{"compound": "PtNa2O3", "space_group": "Fddd", "method": "HSE06", "calculated direct band gap [eV]": 3.35, "calculated band gap with SOC [eV]": 3.28, "calculated spin-orbit-corrected direct band-gap energy [eV]": 3.30}
{"compound": "EuRbCs2Cl6", "space_group": "R-3m", "method": "HSE06", "calculated direct band gap [eV]": 2.74}
{"compound": "ZrGeCl6", "space_group": "C2/m", "method": "HSE06", "calculated direct band gap [eV]": 3.35, "calculated band gap with SOC [eV]": 3.25}
{"compound": "CuPt-ordered InGaAs2", "space_group": "R3m", "method": "HSE06", "calculated direct band gap [eV]": 0.50, "calculated band gap with SOC [eV]": 0.37, "calculated spin-orbit-corrected direct band-gap energy [eV]": 0.37, "observed": "Ga0.5In0.5As (alloy, F-43m): band gap 0.72 eV (polycrystal, 300 K, direct, n = 5e16 to 2.5e18 cm-3, photoconductivity)"}
{"compound": "Nb5YK2O15", "space_group": "Cmmm", "method": "HSE06", "calculated direct band gap [eV]": 3.83, "calculated band gap with SOC [eV]": 3.09}
{"compound": "Ba2Bi2O7", "space_group": "Imma", "method": "GW (G0W0 from r2SCAN)", "calculated direct band gap [eV]": 1.90, "renormalisation factor Z at the valence-band maximum": 0.70, "Z_CBM": 0.76, "calculated band gap with SOC [eV]": 1.68, "calculated spin-orbit-corrected direct band-gap energy [eV]": 1.93}
{"compound": "MnAgIO6", "space_group": "P312", "method": "HSE06", "calculated direct band gap [eV]": 2.09, "calculated band gap with SOC [eV]": 1.91}
{"compound": "Al11ZnLaO19", "space_group": "P6_3mc", "method": "HSE06", "calculated direct band gap [eV]": 6.84, "calculated band gap with SOC [eV]": 6.79}
{"compound": "ZrNp2K3S6", "space_group": "C2/m", "method": "HSE06", "calculated direct band gap [eV]": 0.34}
{"compound": "CoAsO4", "space_group": "Imma", "method": "HSE06", "calculated direct band gap [eV]": 4.53, "calculated band gap with SOC [eV]": 4.19}
{"compound": "PuThBa2O6", "space_group": "I4/m", "method": "HSE06", "calculated direct band gap [eV]": 3.72}
{"compound": "NpRbTeSe", "space_group": "R3m", "method": "HSE06", "calculated direct band gap [eV]": 1.82}
{"compound": "BeAgPO4", "space_group": "I-4", "method": "HSE06", "calculated direct band gap [eV]": 5.12, "calculated band gap with SOC [eV]": 4.49}
{"compound": "Hf2CrNa2S6", "space_group": "C2/m", "method": "r²SCAN", "calculated direct band gap [eV]": 0.38, "calculated band gap with SOC [eV]": 0.38}
{"compound": "SrTiF6·2H2O", "space_group": "P2_1/c", "method": "HSE06", "calculated direct band gap [eV]": 6.36, "calculated band gap with SOC [eV]": 6.34}
{"compound": "Hf2MnBa3O9", "space_group": "P-3m1", "method": "HSE06", "calculated direct band gap [eV]": 3.59, "calculated band gap with SOC [eV]": 3.55}
{"compound": "InBiPbO6", "space_group": "P4_2nm", "method": "HSE06", "calculated direct band gap [eV]": 0.59, "calculated band gap with SOC [eV]": 0.64, "calculated spin-orbit-corrected direct band-gap energy [eV]": 0.64}
{"compound": "KNaNpSe3", "space_group": "P21/m", "method": "HSE06", "calculated direct band gap [eV]": 1.81}
{"compound": "C5H7Cl2NO2", "space_group": "P2_1/c", "method": "HSE06", "calculated direct band gap [eV]": 4.09, "calculated band gap with SOC [eV]": 4.09}
{"compound": "C12H10Br2Se2", "space_group": "P2_1", "method": "HSE06", "calculated direct band gap [eV]": 2.43, "calculated band gap with SOC [eV]": 2.39}
{"compound": "LiSrYSe3", "space_group": "C2/m", "method": "r2SCAN+rVV10", "calculated direct band gap [eV]": 1.91}
{"compound": "C8H20Cl2CoN4O4", "space_group": "P-1", "method": "HSE06", "calculated direct band gap [eV]": 4.40}
{"compound": "U2ScCs3Se6", "space_group": "C2/m", "method": "HSE06", "calculated direct band gap [eV]": 0.80}
{"compound": "Hg2BaF6", "space_group": "P-31m", "method": "r²SCAN", "calculated direct band gap [eV]": 3.05, "calculated band gap with SOC [eV]": 2.69}